Calculated properties

the electron-induced cleavage of a free GeH(GeH₃) molecule into neutral GeH, the GeH₃⁺ fragment ion and 2 outgoing electrons was studied in CCSD(T)//ωB97X-D3(BJ) (remark: not checked against measurements), where its thermochemical threshold energy at 0 K equals 10.30 eV.
*CH₃N(CH₂)CH₃ → *CH₃N(CH)CH₃ + *H over Cu(111) was studied in r2SCAN+rVV10//rev-vdW-DF2 (remark: the same calculation in rev-vdW-DF2 missed its lab check), where its activation barrier from the adsorbed reactant equals 1.00 eV.
C_O in alpha-aluminium oxide (charge +3, spin 1/2, about C1 symmetry, nucleus: O with 4 Al at 1.85 to 2.00 Å, 2.51 Å from the atom with the most spin) was studied in DD-PBE0 on HSE06 geometries, where its isotropic ¹⁷O hyperfine coupling a equals -17.7 MHz, its axial ¹⁷O hyperfine coupling b (A∥ = a + 2b) equals -6.62 MHz, its quadrupole coupling eQVzz/h of ¹⁷O equals 2.79 MHz and its net spin on the atom (in its Voronoi cell) equals 0.039 electrons.
gaseous SbH(NEtMe) (name: (ethylmethylamido)hydridoantimony) was studied in ωB97M-V//ωB97X-D3(BJ) (remark: not checked against measurements), where its adiabatic ionization energy equals 6.68 eV.
Within r2SCAN + harmonic transition-state theory, an O vacancy near the interface of Al₂O₃ on cation-terminated In₀.₅Ga₀.₅As(001) (0.1 Å into the In0.5Ga0.5As from interface 1, the upper cation-terminated (001) face of In0.5Ga0.5As against Al2O3, total charge 0, reaction: the O vacancy + H2 → 2 H on its cations) (remark: one path at one site in one model; an end point may not be fully relaxed; the path dips below its end; only H's modes are counted; no tunnelling; not checked against measurements) is found to have a kinetic isotope effect on the reverse rate, hydrogen over deuterium (at 125 °C) of 2.1 and a kinetic isotope effect on the reverse rate, hydrogen over deuterium (at 400 °C) of 1.7.
Within r2SCAN, an O atom (bonded to 1 In, 1 Ga and 1 Zn; 2.72 Å from the defect) at an O vacancy (charge 0; the missing O was bonded to 2 In, 1 Ga and 1 Zn; nearest metals Zn at 1.8 Å, Ga at 1.9 Å, In at 2.6 Å, In at 2.6 Å and Ga at 3.3 Å) in low-density non-crystalline InGaZnO₄ (mass density 4.75 g/cm³) (remark: such values missed their lab check; a learned potential made the glass; the sign means little, as η is near 1) is found to have a quadrupole coupling C_Q of ¹⁷O of 3.99 MHz and a field-gradient asymmetry η of 0.98.
the gas-phase reaction N2 → 2 N was studied in PBE0-D3(BJ) (remark: not checked against measurements), where its reaction enthalpy at 298 K equals 932.6 kJ/mol and its reaction entropy at 298 K and 1 bar equals 115 J/(mol K).
The removal of one surface atom as SiCl2(g) on H-passivated Si(110) (one H per top Si atom) in which 2.4 H/nm² have been swapped for Cl (1.25 nm^2 surface supercell) was studied in r2SCAN+rVV10 (remark: not checked against measurements; an upper bound), where its removal energy (at the easiest site found, with any ligands taken from the surface) equals 5.30 eV.
the gas-phase reaction TaO(OiPr)3 → Ta(O)H(OiPr)2 + Me2CO was studied in ωB97M(2)//PBE0-D3(BJ) (remark: not checked against measurements; the saddle lies below the separated products), where its activation enthalpy at 298 K (one step) equals 182.0 kJ/mol.
4-atom tungsten cluster on the (0001) surface of ruthenium (no reaction with the surface) was studied in RPBE (remark: the same calculation in r2SCAN+rVV10 missed its lab check), where its energy of the heaped or upright form less the flat-lying form equals 0.32 eV.
interstitial Ti in amorphous Ta₃₆Si₁₄N₅₀ (largest-void insertion with ionic relaxation, mean of the per-site values) was studied in r2SCAN (remark: not checked against measurements; a learned potential made the glass; the glass settled further at some sites), where its solution energy (against bulk Ti) equals -1.56 eV.
Within PBEsol, P at the coincidence interface of Mo(110) with Ru(0001) (one solute atom per 1.05 nm², matched at 15:16 surface cells, rotated by 24.7°, Ru strained by 3% and 0.9%) (remark: the same calculation in r2SCAN missed its lab check; an idealized interface, with no sites tried inside the Ru) is found to have a Rice-Wang change in the work of separation per solute atom (negative if embrittling) (solute on the Mo fracture surface) of -1.03 eV.
wurtzite GaN with Mg on 4.17% of the cation sites and Zr on 4.17% of the cation sites (stress-free, one quasi-random Ga44Mg2Zr2N48 cell, single domain) was studied in PBEsol (remark: the same calculation in r2SCAN+rVV10 missed its lab check), where its piezoelectric constant d33 equals 3.8 pm/V, its piezoelectric constant d31 equals -1.8 pm/V, its piezoelectric constant d15 equals -3.5 pm/V and its piezoelectric constant d33,f of a clamped film (along c) equals 2.73 pm/V.
wurtzite-structure Al₀.₆₇Sc₀.₃₃N with 8.33% of its cation sites occupied by B (fully relaxed, single Al₂₈Sc₁₆B₄N₄₈ SQS, single domain) was studied in LDA (remark: the same calculation in r2SCAN+rVV10 missed its lab check), where its piezoelectric constant d33 equals 30.1 pm/V, its piezoelectric constant d31 equals -10.6 pm/V, its piezoelectric constant d15 equals -2.6 pm/V and its piezoelectric constant d33,f of a clamped film (along c) equals 14.46 pm/V.
An O atom (bonded to 2 In and 1 Ga; 3.55 Å from the defect) at an O vacancy holding one H (charge -1; as H on metal; the missing O was bonded to 4 In; nearest metals In at 2.0 Å, In at 2.1 Å, In at 2.2 Å, In at 2.8 Å and Ga at 3.3 Å) in amorphous indium-gallium oxide (1:2 In:Ga) was studied in r2SCAN (remark: such values missed their lab check; a learned potential made the glass; metals trap two of the electrons, and in HSE06 such forms are almost never as stable as charge +1; the sign means little, as η is near 1), where its quadrupole coupling C_Q of ¹⁷O equals 3.33 MHz and its field-gradient asymmetry η equals 0.96.
Within r2SCAN+rVV10 with PBEsol's Born charges and ε∞, TiO₂ anatase (single-domain C2/m phase at 0 K, (101) thin film with -2% in-plane biaxial strain, axes as in undistorted anatase, strain held fixed) (remark: this method missed its lab check) is found to have a lowest principal static permittivity of 24.7, a middle principal static permittivity of 41.9 and a highest principal static permittivity of 64.6.
Within rev-vdW-DF2//r2SCAN+rVV10, the reaction HCOOH → CH2O2(CH3)* (in which the surface's Si-C bond parts, with what it took from the surface in brackets) on methylated amorphous SiO2 (a model of SiOCH), with 2.8 Si-CH3 and 1.4 OH per nm² (1.45 nm² cell) (remark: not checked against measurements; one patch of a glass that a learned potential made; the slab may have a lower form) is found to have a reaction energy (from the separated reactants to the adsorbed products) of -1.00 eV.
Within DD-RSH-CAM, Znᵢ in rutile germanium oxide (remark: a lower state may be missing; the host's gap may be too wide; this method missed its lab check) is found to have a transition level above valence band (+2/+1) of 5.11 eV and a transition level below conduction band (+2/+1) of 0.12 eV.
Within HSE06 ΔSCF on r2SCAN+rVV10 geometries, an N atom (in C8H25N4Zr; bonded to 2 C and Zr; one of 2 alike) of reacted Zr(NMe2)4 (turned into C8H25N4Zr (with H from the slab, on Hf and O)) on amorphous HfO₂ with 6.7 OH groups/nm² (coverage 0.84 × 10¹⁴ cm⁻²) (remark: its lab check passed, but had no case like this; one small patch, and a learned potential made the glass; other products may be lower) is found to have a core-level N 1s binding energy (from the vacuum level of the adsorbate-free surface, calibrated to one measured line) of 402.48 eV.
the polar Pca2₁ phase of HfO₂ with 3.12 cat.% Nb and N on 1.56% of anion sites (no applied stress, one SQS realization with cell contents Hf₃₁NbO₆₃N) was studied in HSE06 (remark: not checked against measurements), where its Hill bulk modulus equals 218 GPa and its Hill shear modulus equals 118 GPa.
Within PBE0-D3(BJ)/SMD//B3LYP-D4, the aqueous hydrolysis of the silicon model compound Si(SiH₃)₂F-SiH₃ at the Si-Si bond (3 additional explicit water molecules, pure water, associative mechanism) (remark: this method missed its lab check) is found to have a Gibbs energy of the reactant complex relative to the separated reactants (25 °C) of 19.0 kJ/mol, a Gibbs energy of the intermediate relative to the separated reactants (adduct, 25 °C) of 71.8 kJ/mol, a Gibbs energy of the second transition state relative to the separated reactants (Si-Si breaks and 2 H transfers, 25 °C) of 100.8 kJ/mol and a Gibbs energy of the product complex relative to the separated reactants (25 °C) of -55.0 kJ/mol.
Within PBEsol on rescaled r2SCAN geometries, O at a vacancy trap on the Al sublattice of NbAl₃ (niobium trialuminide) (#139) (lowest in energy of the symmetry-distinct Al sites, O coordination: 4 Al + 1 Nb, incl. vacancy formation, reference states: gaseous O₂ for O, pure element for the removed Al) (remark: not checked against measurements) is found to have a solution energy (without zero-point energy) of 0.08 eV and a solution energy (with zero-point energy from r2SCAN) of 0.11 eV.
Within RPBE, a single rhodium adatom on rhodium (111) with titanium on a quarter of the top-layer lattice sites (remark: not checked against measurements; the added element's arrangement is assumed) is found to have a hopping diffusion barrier in the easiest direction of 0.490 eV.
Within RPBE//rev-vdW-DF2, AlHF(ads) → AlH(ads) + F(ads) on Al-terminated Al₃Ti(110) is found to have an activation barrier from the adsorbed reactant of 0.53 eV.